Computed values

Formula  Case  Method  Remark  Result
reaction Mo((CH3)3CN)(N(CH3)2)2* → Mo((CH3)3CN)(N(CH3)2)* + N(CH3)2* on Si-terminated Mo5Si3(110)  -  r2SCAN+rVV10//rev-vdW-DF2  the same calculation in rev-vdW-DF2 missed its lab check; the barrier may be too low, as DFT didn't follow the whole path  barrier height from the adsorbed reactant to the transition state 0.07 eV
reaction Me-amd* → CH3NC(CH3)NCH2* + H* on Ru(10-15) precovered with 17.7 Si per nm²  1.35 nm² cell, Me-amd: N,N'-dimethylacetamidinate  optB88-vdW//rev-vdW-DF2  the same calculation in rev-vdW-DF2 missed its lab check on clean surfaces' barriers; the surface itself rearranges; the layer rearranges into a lower form than its reference; the layer is metastable; a lower path, on which other bonds change too, may exist  barrier height from the adsorbed reactant to the transition state 1.72 eV
Al(iPr-amd)Cl2* -> AlCl2* + iPr-amd* on the Al-terminated (100) surface of NiAl  iPr-amd: N,N'-diisopropylacetamidinate  optB88-vdW//rev-vdW-DF2  the same calculation in rev-vdW-DF2 missed its lab check; the barrier may be far too high, as the path may not begin at the reactant's lowest pose  barrier height from the adsorbed reactant to the transition state 0.52 eV; transition-state energy relative to the gas-phase reactant -2.25 eV
reaction RuCp2* → Ru(cyclo[CCHCHCHCH])(Cp)* + H* on Al-terminated RuAl(100) precovered with 22.3 Ru per nm²  surface cell area 1.61 nm²  r2SCAN+rVV10//rev-vdW-DF2  the same calculation in rev-vdW-DF2 missed its lab check on clean surfaces' barriers; may include the slab's own magnetism; an adsorbate's ring lies on the surface, and has nearly left its metal; it may split as it lands; the program warned about an electronic state; the search may have missed a lower arrangement of the layer  barrier height from the adsorbed reactant to the transition state 1.04 eV
decomposition of surface-bound H2O to surface-bound OH and H on Mo(110) with 1.8 coadsorbed CH2CHCHCH2 per nm²  surface cell area 1.12 nm²  r2SCAN+rVV10//rev-vdW-DF2  the same calculation in rev-vdW-DF2 missed its lab check on clean surfaces' barriers; the layer has a lower arrangement that the search missed  barrier height from the adsorbed reactant to the transition state 0.34 eV; reverse Ea relative to isolated adsorbed products 2.09 eV; ΔETS relative to the clean surface (gas-phase reference for both) 0.04 eV
H abstraction step Ir(N,N′-dimethylacetamidinate)(CO)2* → Ir(CH3NC(CH3)NCH2)(CO)2* + H* on iridium(111) at an Al precoverage of 11.2 nm⁻²  1.61 nm² cell, Me-amd: N,N'-dimethylacetamidinate  optB88-vdW//rev-vdW-DF2  the same calculation in rev-vdW-DF2 missed its lab check on clean surfaces' barriers; the surface itself rearranges; an adsorbed state may be short-lived; the barrier may be far too high, as the path may not begin at the reactant's lowest pose; the search may have missed a lower arrangement of the layer; only an estimate, as no saddle converged  barrier height from the adsorbed reactant to the transition state 1.42 eV
reaction SiH3CH3* → CH3* + SiH3* on Si-terminated C54-TiSi2(111) precovered with 1.7 C6H6 per nm²  surface cell area 1.82 nm²  r2SCAN+rVV10//rev-vdW-DF2  the same calculation in rev-vdW-DF2 missed its lab check on clean surfaces' barriers; an adsorbed state may be short-lived  barrier height from the adsorbed reactant to the transition state 0.85 eV
reaction Rh(Me-amd)(CO)2* → Rh(CO)2* + Me-amd* on Rh(111) precovered with 7.6 CO per nm²  1.57 nm² cell, Me-amd: N,N'-dimethylacetamidinate  RPBE//rev-vdW-DF2  the reactant is unbound in this method, so this means little  barrier height from the adsorbed reactant to the transition state 0.02 eV
the reaction HI* → H* + I* on Si-terminated tetragonal MoSi2(112) precovered with 6.5 I per nm²  1.24 nm² cell  RPBE//rev-vdW-DF2  the surface itself rearranges; the layer has a lower arrangement that the search missed  barrier height from the adsorbed reactant to the transition state 1.01 eV
the reaction Co(CO)3(NO)* → Co(CO)3* + NO* on Co/Si-terminated CoSi(100) precovered with 4.3 I per nm²  1.17 nm² cell  r2SCAN+rVV10//rev-vdW-DF2  the same calculation in rev-vdW-DF2 missed its lab check on clean surfaces' barriers; the surface itself rearranges; an adsorbed state may be short-lived; the slab's lower magnetic state isn't used  barrier height from the adsorbed reactant to the transition state 0.77 eV
bond-breaking step that turns adsorbed CH3C(CH2)NCCH3 into adsorbed CH3CNC(CH2)CH2 plus hydrogen adatom on Co/Si-terminated CoSi2(110)  -  r2SCAN+rVV10//rev-vdW-DF2  the same calculation in rev-vdW-DF2 missed its lab check; the surface itself rearranges  barrier height from the adsorbed reactant to the transition state 0.45 eV
the reaction Al(C2H5)Cl2* → AlCl2* + C2H5* on Al/Cu-terminated θ-CuAl2(101)  -  rev-vdW-DF2  this method missed its lab check  barrier height from the adsorbed reactant to the transition state 0.81 eV; transition-state energy relative to the gas-phase reactant -0.69 eV
CH3CHOH* → CH2CHOH* + H* on Pt(111)  -  r2SCAN+rVV10//rev-vdW-DF2  the same calculation in rev-vdW-DF2 missed its lab check  barrier height from the adsorbed reactant to the transition state 0.67 eV
Cl abstraction from adsorbed Al(CH3CH(CH2)CH3)2Cl, yielding Al(CH3CH(CH2)CH3)2* + Cl*, on the Al-terminated (110) surface of D023 ZrAl3  -  r2SCAN+rVV10//rev-vdW-DF2  the same calculation in rev-vdW-DF2 missed its lab check  barrier height from the adsorbed reactant to the transition state 0.15 eV; transition-state energy relative to the gas-phase reactant -1.62 eV
reaction Ni(dmap)* → Ni* + dmap* on Ni/Si-terminated NiSi(010) (axes b < a < c)  dmap: 1-dimethylamino-2-propoxide  RPBE//rev-vdW-DF2  -  barrier height from the adsorbed reactant to the transition state 0.67 eV